Calculated properties

the aqueous conversion of [Ga(C5H8NO2)(H2O)4]²⁺ (octahedral, singlet, ligand bound by 1 amine N and 1 carboxyl O) to [Ga(C5H9NO2)(OH)(H2O)4]²⁺ (octahedral, singlet, ligand bound by 1 carboxyl O, protonated at amine N), balanced by liquid water; ligand, in any protonation state: L-prolinate / ωB97M-V/SMD//B3LYP-D4 with 12 explicit outer waters and a learned potential's vibrations (remark: not checked against measurements; unsure by about 10 kJ/mol) / standard Gibbs energy change at 25 °C 26.0 kJ mol⁻¹
the aqueous conversion of [Hf(C4H2O4)(OH)2(H2O)5] (dodecahedral, singlet, ligand bound by 1 carboxyl O) to [Hf(C4H2O4)(OH)2(H2O)2] (octahedral, singlet, ligand bound by 2 carboxyl O), balanced by liquid water; ligand, in any protonation state: maleate / r²SCAN-D4/SMD//B3LYP-D4 with no outer waters (remark: not checked against measurements) / standard Gibbs energy change at 25 °C -24.0 kJ mol⁻¹
the aqueous conversion of [CeF4(H2O)3]⁻ (distorted capped trigonal prismatic, doublet) to [CeF4(H2O)2]⁻ (octahedral, doublet), balanced by liquid water / LC-ωPBE-D3(BJ)/SMD//B3LYP-D4 with no outer waters (remark: not checked against measurements) / standard Gibbs energy change at 25 °C -15.4 kJ mol⁻¹
the aqueous conversion of [Fe(C2H3O2)3(H2O)3] (octahedral, sextet, ligand bound by 3 carboxyl O) to [Fe(C2H3O2)3(H2O)2] (pentagonal bipyramidal, sextet, ligand bound by 5 carboxyl O), balanced by liquid water; ligand, in any protonation state: acetate / ωB97M-V/SMD//B3LYP-D4 with no outer waters (remark: not checked against measurements) / standard Gibbs energy change at 25 °C 9.1 kJ mol⁻¹
aqueous conversion of [Ru(C2H7NO)2(H2O)2]²⁺ (octahedral, singlet, ligand bound by 2 alcohol OH and 2 amine N, protonated at coordinated alcohol O ×2) to [Ru(C2H7NO)2(H2O)3]²⁺ (octahedral, singlet, ligand bound by 1 alcohol OH and 2 amine N, protonated at alcohol O and coordinated alcohol O), balanced by liquid water; ligand, in any protonation state: ethanolamine / ωB97M-V/SMD//B3LYP-D4 with 12 explicit outer waters and a learned potential's vibrations (remark: not checked against measurements; unsure by about 10 kJ/mol) / standard Gibbs energy change at 25 °C 20.0 kJ mol⁻¹
the aqueous conversion of [CeO(C2H5NO2)(H2O)5]²⁺ (pentagonal bipyramidal, singlet, ligand bound by 1 carboxyl O, protonated at amine N) to [Ce(C2H5NO2)(OH)2(H2O)4]²⁺ (dodecahedral, singlet, ligand bound by 2 carboxyl O, protonated at amine N), balanced by liquid water; ligand, in any protonation state: glycinate / LC-ωPBE-D3(BJ)/SMD//B3LYP-D4 with no outer waters (remark: not checked against measurements) / standard Gibbs energy change at 25 °C 29.5 kJ mol⁻¹
aqueous conversion of [Ce(C6H4O2)2(OH)(H2O)]²⁻ (roughly trigonal prismatic, doublet, ligand bound by 4 phenolic O) to [Ce(C6H4O2)2(OH)]²⁻ (square pyramidal, doublet, ligand bound by 4 phenolic O), balanced by liquid water; ligand, in any protonation state: catecholate / r²SCAN-D4/SMD//B3LYP-D4 with no outer waters (remark: not checked against measurements; Ce's f orbital was held fixed, which can move it by several kJ/mol) / standard Gibbs energy change at 25 °C 4.4 kJ mol⁻¹
aqueous conversion of [La(C3H3O4)(H2O)8]²⁺ (tricapped trigonal prismatic, singlet, ligand bound by 1 carboxyl O, protonated at carboxyl O) to [La(C3H3O4)(H2O)7]²⁺ (square antiprismatic, singlet, ligand bound by 1 carboxyl O, protonated at carboxyl O), balanced by liquid water; ligand, in any protonation state: malonate / LC-ωPBE-D3(BJ)/SMD//B3LYP-D4 with no outer waters (remark: not checked against measurements) / standard Gibbs energy change at 25 °C -8.0 kJ mol⁻¹
aqueous conversion of [Pb(C4H5O6)(H2O)4]⁺ (roughly square pyramidal, singlet, ligand bound by 1 carboxyl O, protonated at alcohol O ×2 and carboxyl O) to [Pb(C4H5O6)(H2O)2]⁺ (pyramidal, with the ion at the apex, singlet, ligand bound by 1 alcohol OH and 1 carboxyl O, protonated at alcohol O, carboxyl O and coordinated alcohol O), balanced by liquid water; ligand, in any protonation state: L-tartrate / LC-ωPBE-D3(BJ)/SMD//B3LYP-D4 with no outer waters (remark: not checked against measurements) / standard Gibbs energy change at 25 °C -9.8 kJ mol⁻¹
aqueous conversion of [VO2(C2H5NO2)2(H2O)]⁺ (trigonal bipyramidal, singlet, ligand bound by 2 carboxyl O, protonated at amine N ×2) to [VO(C2H5NO2)2(OH)2(H2O)]⁺ (octahedral, singlet, ligand bound by 2 carboxyl O, protonated at amine N ×2), balanced by liquid water; ligand, in any protonation state: glycinate / LC-ωPBE-D3(BJ)/SMD//B3LYP-D4 with no outer waters (remark: not checked against measurements) / standard Gibbs energy change at 25 °C 15.4 kJ mol⁻¹
aqueous conversion of [Mn(C2H7NO)(OH)(H2O)3]⁺ (octahedral, sextet, ligand bound by 1 alcohol OH and 1 amine N, protonated at coordinated alcohol O) to [Mn(C2H7NO)(OH)(H2O)2]⁺ (trigonal bipyramidal, sextet, ligand bound by 1 alcohol OH and 1 amine N, protonated at coordinated alcohol O), balanced by liquid water; ligand, in any protonation state: ethanolamine / r²SCAN-D4/SMD//B3LYP-D4 with no outer waters (remark: not checked against measurements) / standard Gibbs energy change at 25 °C -1.3 kJ mol⁻¹
aqueous conversion of [La(C3H2O4)(OH)(H2O)6] (distorted dodecahedral, singlet, ligand bound by 1 carboxyl O) to [La(C3H2O4)(OH)(H2O)5] (dodecahedral, singlet, ligand bound by 2 carboxyl O), balanced by liquid water; ligand, in any protonation state: malonate / LC-ωPBE-D3(BJ)/SMD//B3LYP-D4 with no outer waters (remark: not checked against measurements) / standard Gibbs energy change at 25 °C -3.1 kJ mol⁻¹
aqueous conversion of [Y(NH2O)(H2O)6]²⁺ (distorted dodecahedral, singlet, ligand bound by 1 O on N and 1 amine N) to [Y(NH2OH)(OH)(H2O)6]²⁺ (dodecahedral, singlet, ligand bound by 1 O on N, protonated at amine N), balanced by liquid water; ligand, in any protonation state: hydroxylamine / r²SCAN-D4/SMD//B3LYP-D4 with no outer waters (remark: not checked against measurements) / standard Gibbs energy change at 25 °C 2.7 kJ mol⁻¹
aqueous conversion of [Ba(C2H3O2)(H2O)8]⁺ (tricapped trigonal prismatic, singlet, ligand bound by 1 carboxyl O) to [Ba(C2H3O2)(H2O)6]⁺ (dodecahedral, singlet, ligand bound by 2 carboxyl O), balanced by liquid water; ligand, in any protonation state: acetate / ωB97M-V/SMD//B3LYP-D4 with no outer waters (remark: not checked against measurements) / standard Gibbs energy change at 25 °C -14.3 kJ mol⁻¹
aqueous conversion of [MoOCl2(OH)3]²⁻ (octahedral, doublet) to [MoO2Cl2(OH)]²⁻ (trigonal bipyramidal, doublet), atom balance closed with H2O(liq) / ωB97M-V/SMD//B3LYP-D4 with 12 explicit outer waters and a learned potential's vibrations (remark: not checked against measurements; unsure by about 10 kJ/mol) / standard Gibbs energy change at 25 °C 14.0 kJ mol⁻¹
aqueous conversion of [In(H2PO4)3(H2O)3] (octahedral, singlet, ligand bound by 3 phosphoryl O, protonated at phosphoryl O ×6) to [In(H2PO4)3(H2O)4] (capped trigonal prismatic, singlet, ligand bound by 3 phosphoryl O, protonated at phosphoryl O ×6), balanced by liquid water; ligand, in any protonation state: phosphate / ωB97M-V/SMD//B3LYP-D4 with 12 explicit outer waters and a learned potential's vibrations (remark: not checked against measurements; unsure by about 10 kJ/mol) / standard Gibbs energy change at 25 °C 38.0 kJ mol⁻¹
aqueous conversion of [RuO2(C2O4)(H2O)] (trigonal bipyramidal, triplet, ligand bound by 2 carboxyl O) to [RuO(C2O4)(OH)2(H2O)] (octahedral, singlet, ligand bound by 2 carboxyl O), balanced by liquid water; ligand, in any protonation state: oxalate / PBE0-D3(BJ)/SMD//B3LYP-D4 with no outer waters (remark: not checked against measurements) / standard Gibbs energy change at 25 °C 14.5 kJ mol⁻¹
aqueous conversion of [Ca(C10H12N2O8)(H2O)2]²⁻ (dodecahedral, singlet, ligand bound by 2 amine N and 4 carboxyl O) to [Ca(C10H12N2O8)(H2O)]²⁻ (pentagonal bipyramidal, singlet, ligand bound by 2 amine N and 4 carboxyl O), balanced by liquid water; ligand, in any protonation state: ethylenediaminetetraacetate / LC-ωPBE-D3(BJ)/SMD//B3LYP-D4 with no outer waters (remark: not checked against measurements) / standard Gibbs energy change at 25 °C -4.8 kJ mol⁻¹
the aqueous conversion of [Ba(OH)(H2O)7]⁺ (dodecahedral, singlet) to [Ba(OH)(H2O)5]⁺ (octahedral, singlet), balanced by liquid water / ωB97M-V/SMD//B3LYP-D4 with no outer waters (remark: not checked against measurements) / standard Gibbs energy change at 25 °C 11.0 kJ mol⁻¹
aqueous conversion of [Fe(C2O4)(OH)(H2O)3]⁻ (octahedral, quintet, ligand bound by 2 carboxyl O) to [Fe(C2O4)(OH)(H2O)2]⁻ (trigonal bipyramidal, quintet, ligand bound by 2 carboxyl O), balanced by liquid water; ligand, in any protonation state: oxalate / PBE0-D3(BJ)/SMD//B3LYP-D4 with no outer waters (remark: not checked against measurements) / standard Gibbs energy change at 25 °C -7.4 kJ mol⁻¹
aqueous conversion of [Ce(C6H5O7)(H2O)5]⁺ (dodecahedral, singlet, ligand bound by 1 alcohol O and 2 carboxyl O, protonated at carboxyl O) to [Ce(C6H6O7)(OH)(H2O)3]⁺ (pentagonal bipyramidal, singlet, ligand bound by 1 alcohol O and 2 carboxyl O, protonated at carboxyl O ×2), balanced by liquid water; ligand, in any protonation state: citrate / LC-ωPBE-D3(BJ)/SMD//B3LYP-D4 with no outer waters (remark: not checked against measurements) / standard Gibbs energy change at 25 °C 2.2 kJ mol⁻¹
aqueous conversion of [Ba(C2H5O7P2)(H2O)6]⁻ (tricapped trigonal prismatic, singlet, ligand bound by 3 phosphoryl O, protonated at alcohol O and phosphoryl O) to [Ba(C2H5O7P2)(H2O)6]⁻ (dodecahedral, singlet, ligand bound by 2 phosphoryl O, protonated at alcohol O and phosphoryl O), ligand, in any protonation state: 1-hydroxyethane-1,1-diphosphonate / ωB97M-V/SMD//B3LYP-D4 with 12 explicit outer waters and a learned potential's vibrations (remark: not checked against measurements; unsure by about 10 kJ/mol) / standard Gibbs energy change at 25 °C 7.0 kJ mol⁻¹
aqueous conversion of [Ce(C5H7O2)(OH)(H2O)6]²⁺ (tricapped trigonal prismatic, singlet, ligand bound by 2 carbonyl O) to [Ce(C5H7O2)(OH)(H2O)5]²⁺ (dodecahedral, singlet, ligand bound by 2 carbonyl O), balanced by liquid water; ligand, in any protonation state: acetylacetonate / LC-ωPBE-D3(BJ)/SMD//B3LYP-D4 with no outer waters (remark: not checked against measurements) / standard Gibbs energy change at 25 °C -16.8 kJ mol⁻¹
aqueous conversion of [Ag(NO3)2(H2O)2]⁻ (roughly seesaw, singlet, ligand bound by 2 O) to [Ag(NO3)2(H2O)]⁻ (seesaw, singlet, ligand bound by 3 O), balanced by liquid water; ligand, in any protonation state: nitrate / r²SCAN-D4/SMD//B3LYP-D4 with no outer waters (remark: not checked against measurements) / standard Gibbs energy change at 25 °C -10.1 kJ mol⁻¹
aqueous conversion of [Fe(C2H4NO2)3] (distorted octahedral, sextet, ligand bound by 3 amine N and 3 carboxyl O) to [Fe(C2H4NO2)3] (octahedral, doublet, ligand bound by 3 amine N and 3 carboxyl O), ligand, in any protonation state: glycinate / PBE0-D3(BJ)/SMD//B3LYP-D4 with no outer waters (remark: not checked against measurements) / standard Gibbs energy change at 25 °C 51.6 kJ mol⁻¹
aqueous conversion of [Ce(C2H6O7P2)(H2O)7]²⁺ (tricapped trigonal prismatic, singlet, ligand bound by 2 phosphoryl O, protonated at alcohol O and phosphoryl O ×2) to [Ce(C2H6O7P2)(H2O)6]²⁺ (square antiprismatic, singlet, ligand bound by 2 phosphoryl O, protonated at alcohol O and phosphoryl O ×2), balanced by liquid water; ligand, in any protonation state: 1-hydroxyethane-1,1-diphosphonate / PBE0-D3(BJ)/SMD//B3LYP-D4 with no outer waters (remark: not checked against measurements) / standard Gibbs energy change at 25 °C -18.6 kJ mol⁻¹
aqueous conversion of [Cu(NH3)3(H2O)3]³⁺ (octahedral, singlet) to [Cu(NH3)3(H2O)2]³⁺ (square pyramidal, singlet), atom balance closed with H2O(liq) / LC-ωPBE-D3(BJ)/SMD//B3LYP-D4 with no outer waters (remark: not checked against measurements) / standard Gibbs energy change at 25 °C 3.3 kJ mol⁻¹
aqueous conversion of [Ce(C6H4O2)2(H2O)4]⁻ (distorted dodecahedral, doublet, ligand bound by 4 phenolic O) to [Ce(C6H4O2)2(H2O)2]⁻ (pentagonal pyramidal, doublet, ligand bound by 4 phenolic O), balanced by liquid water; ligand, in any protonation state: catecholate / ωB97M-V/SMD//B3LYP-D4 with no outer waters (remark: not checked against measurements) / standard Gibbs energy change at 25 °C -0.6 kJ mol⁻¹
aqueous conversion of [Ce(C6H5O7)(OH)(H2O)4] (square antiprismatic, singlet, ligand bound by 1 alcohol O and 2 carboxyl O, protonated at carboxyl O) to [Ce(C6H5O7)(OH)(H2O)3] (capped octahedral, singlet, ligand bound by 1 alcohol O and 2 carboxyl O, protonated at carboxyl O), balanced by liquid water; ligand, in any protonation state: citrate / ωB97M-V/SMD//B3LYP-D4 with no outer waters (remark: not checked against measurements) / standard Gibbs energy change at 25 °C 2.9 kJ mol⁻¹
aqueous conversion of [Ce(SO3)(H2O)7]⁺ (square antiprismatic, doublet, ligand bound by 1 O) to [Ce(SO3)(H2O)8]⁺ (tricapped trigonal prismatic, doublet, ligand bound by 1 O), balanced by liquid water; ligand, in any protonation state: sulfite / ωB97M-V/SMD//B3LYP-D4 with 12 explicit outer waters and a learned potential's vibrations (remark: not checked against measurements; unsure by about 10 kJ/mol) / standard Gibbs energy change at 25 °C 4.0 kJ mol⁻¹
the aqueous conversion of [Sn(C3H4N2)2(H2O)3]²⁺ (roughly square pyramidal, singlet, ligand bound by 2 ring N, protonated at ring N ×2) to [Sn(C3H4N2)2(H2O)2]²⁺ (seesaw, singlet, ligand bound by 2 ring N, protonated at ring N ×2), balanced by liquid water; ligand, in any protonation state: pyrazole / LC-ωPBE-D3(BJ)/SMD//B3LYP-D4 with no outer waters (remark: not checked against measurements) / standard Gibbs energy change at 25 °C -8.9 kJ mol⁻¹
aqueous conversion of [Zr(C6H5O7)(H2O)5]⁺ (square antiprismatic, singlet, ligand bound by 1 alcohol O and 2 carboxyl O, protonated at carboxyl O) to [Zr(C6H5O7)(H2O)4]⁺ (capped trigonal prismatic, singlet, ligand bound by 1 alcohol O and 2 carboxyl O, protonated at carboxyl O), balanced by liquid water; ligand, in any protonation state: citrate / PBE0-D3(BJ)/SMD//B3LYP-D4 with no outer waters (remark: not checked against measurements) / standard Gibbs energy change at 25 °C -0.5 kJ mol⁻¹